Crystal & Space group & Functional & Result \\
\hline
BaY$_2$O$_2$ & #139 & r2SCAN+rVV10 & plasma energy ħω_p 0.93 eV; r.m.s. Fermi speed 1.73 ×10⁵ m/s; figure of merit ρ$_{0λ}$ 108 ×10⁻¹⁶ Ω m²; minimum unscreened plasma frequency 0.32 eV; ħω_p (max) 1.12 eV; best-axis ρλ 76.2 ×10⁻¹⁶ Ω m² \\
Ca$_6$Ga$_2$Ge & #71 & DFT (r2SCAN) & plasma energy ħω_p 1.78 eV; r.m.s. Fermi speed 2.91 ×10⁵ m/s; figure of merit ρ$_{0λ}$ 52.3 ×10⁻¹⁶ Ω m²; minimum unscreened plasma frequency 0.87 eV; ħω_p (max) 2.59 eV; best-axis ρλ 30.6 ×10⁻¹⁶ Ω m² \\
Sr$_4$RhSn & #15 & DFT (r2SCAN) & plasma energy ħω_p 1.44 eV; r.m.s. Fermi speed 3.05 ×10⁵ m/s; figure of merit ρ$_{0λ}$ 82.7 ×10⁻¹⁶ Ω m²; minimum unscreened plasma frequency 0.85 eV; ħω_p (max) 1.94 eV; best-axis ρλ 55.4 ×10⁻¹⁶ Ω m² \\
AgTeSeO$_6$ & #15 & DFT (r2SCAN) & plasma energy ħω_p 0.62 eV; r.m.s. Fermi speed 1.31 ×10⁵ m/s; figure of merit ρ$_{0λ}$ 180 ×10⁻¹⁶ Ω m²; minimum unscreened plasma frequency 0.39 eV; ħω_p (max) 0.75 eV; best-axis ρλ 126 ×10⁻¹⁶ Ω m² \\
Fe$_3$Ga$_2$ & #12 & DFT (r2SCAN) & plasma energy ħω_p 6.20 eV; r.m.s. Fermi speed 6.20 ×10⁵ m/s; figure of merit ρ$_{0λ}$ 10.2 ×10⁻¹⁶ Ω m²; minimum unscreened plasma frequency 5.55 eV; ħω_p (max) 6.57 eV; best-axis ρλ 9.35 ×10⁻¹⁶ Ω m² \\
SrLa2Pt & R3m & DFT (r2SCAN) & plasma energy ħω_p 1.92 eV; transport spin polarisation 3 % \\
BaCa2LaNi & P4/mmm & DFT (r2SCAN) & plasma energy ħω_p 1.97 eV; r.m.s. Fermi speed 2.92 ×10⁵ m/s; figure of merit ρ$_{0λ}$ 39.9 ×10⁻¹⁶ Ω m²; minimum unscreened plasma frequency 1.94 eV; ħω_p (max) 2.04 eV; best-axis ρλ 35.5 ×10⁻¹⁶ Ω m² \\
BaSr$_2$Zn & #99 & DFT (r2SCAN) & plasma energy ħω_p 2.57 eV; r.m.s. Fermi speed 4.06 ×10⁵ m/s; figure of merit ρ$_{0λ}$ 31.8 ×10⁻¹⁶ Ω m²; minimum unscreened plasma frequency 2.21 eV; ħω_p (max) 2.73 eV; best-axis ρλ 28.1 ×10⁻¹⁶ Ω m² \\
Ca$_8$AuZn$_2$ & #12 & DFT (r2SCAN) & plasma energy ħω_p 1.93 eV; r.m.s. Fermi speed 2.39 ×10⁵ m/s; figure of merit ρ$_{0λ}$ 34.3 ×10⁻¹⁶ Ω m²; minimum unscreened plasma frequency 1.70 eV; ħω_p (max) 2.13 eV; best-axis ρλ 29.4 ×10⁻¹⁶ Ω m² \\
ordered Ba$_{0.5}$Sr$_{0.5}$Zn & #26 & DFT (r2SCAN) & plasma energy ħω_p 1.71 eV; r.m.s. Fermi speed 3.00 ×10⁵ m/s; figure of merit ρ$_{0λ}$ 58.1 ×10⁻¹⁶ Ω m²; minimum unscreened plasma frequency 0.88 eV; ħω_p (max) 2.57 eV; best-axis ρλ 29.6 ×10⁻¹⁶ Ω m² \\
Ti$_3$Te$_4$ & #12 & DFT (r2SCAN) & plasma energy ħω_p 1.27 eV; r.m.s. Fermi speed 1.57 ×10⁵ m/s; figure of merit ρ$_{0λ}$ 53.5 ×10⁻¹⁶ Ω m²; minimum unscreened plasma frequency 0.75 eV; ħω_p (max) 1.68 eV; best-axis ρλ 35.2 ×10⁻¹⁶ Ω m² \\
Ba8RhPd2 & C2/m & r2SCAN+rVV10 & plasma energy ħω_p 1.28 eV; r.m.s. Fermi speed 2.32 ×10⁵ m/s; figure of merit ρ$_{0λ}$ 75.1 ×10⁻¹⁶ Ω m²; minimum unscreened plasma frequency 1.03 eV; ħω_p (max) 1.54 eV; best-axis ρλ 55.0 ×10⁻¹⁶ Ω m² \\
Ba$_2$MgCu$_2$ & #166 & r2SCAN+rVV10 & plasma energy ħω_p 2.85 eV; r.m.s. Fermi speed 3.58 ×10⁵ m/s; figure of merit ρ$_{0λ}$ 25.2 ×10⁻¹⁶ Ω m²; minimum unscreened plasma frequency 2.37 eV; ħω_p (max) 3.06 eV; best-axis ρλ 22.8 ×10⁻¹⁶ Ω m² \\